SnHgAg2STe3 (space group Cm, No. 8), substitutional lead impurity at the tin site (PbSn), sublattice concentration 1/4 | HSE06 | substitution energy E_sub 0.68 eV
Ni4Ir3 (space group I4/mmm, No. 139), substitutional ruthenium impurity at the iridium site (RuIr) (next to 8 Ir and 4 Ni), sublattice concentration 1/15 | PET-OMat-S (machine-learned potential) | substitution energy E_sub 0.00 eV
ZrNb2MoS8 (space group P3m1), Ta substituting for Nb (site 1 of 2), 1 in 6 | SevenNet-l3i5 (machine-learned potential) (remark: doubtful: it includes the strain energy of another functional's geometry) | substitution energy E_sub -0.11 eV
Al3CrLa2 (space group P6_3/mmc, No. 194), substitutional manganese impurity at the chromium site (MnCr), sublattice concentration 1/6 | SevenNet-l3i5 (machine-learned potential) | substitution energy E_sub -0.34 eV
NiAs-type titanium monoselenide, substitutional iron impurity at the titanium site (FeTi), sublattice concentration 1/18 | HSE06 (remark: doubtful: it includes the strain energy of another functional's geometry) | substitution energy E_sub -1.52 eV
zinc-blende gallium antimonide (space group F-43m, No. 216), substitutional beryllium impurity at the gallium site (BeGa), sublattice concentration 1/16 | SevenNet-0 (machine-learned potential) | substitution energy E_sub 0.35 eV
AlPtRuTi (space group P4mm, No. 99), substitutional niobium impurity at the titanium site (NbTi), sublattice concentration 1/8 | GAM (remark: doubtful: it includes the strain energy of another functional's geometry) | substitution energy E_sub 1.25 eV
SnIn2TeO8 (space group Cmmm, No. 65), substitutional antimony impurity at the tin site (SbSn), sublattice concentration 1/4 | PBEsol | substitution energy E_sub 0.79 eV
wurtzite-stannite CZTS, substitutional silver impurity at the zinc site (AgZn), sublattice concentration 1/4 | vdW-DF2 (remark: doubtful: it includes the strain energy of another functional's geometry) | substitution energy E_sub 1.40 eV
Zr2Pt2GaAl (space group P-6m2), Hg substituting for Ga, 1 in 6 | PET-OMat-S (machine-learned potential) | substitution energy E_sub 1.22 eV
Zn3Se2Te (space group I-4m2, No. 119), substitutional arsenic impurity at the selenium site (AsSe), sublattice concentration 1/10 | vdW-DF3-opt2 (remark: doubtful: it includes the strain energy of another functional's geometry) | substitution energy E_sub 1.76 eV
RhKRb2F6 (space group Fm-3m, No. 225), substitutional thallium impurity at the potassium site (TlK), sublattice concentration 1/4 | r2SCAN+rVV10+SOC | substitution energy E_sub 2.96 eV